{"formula": "cubic sodium tungsten bronze (NaO3W)", "xc": "GGA-PBEsol", "magnetic moment [μB per atom]": 0.0}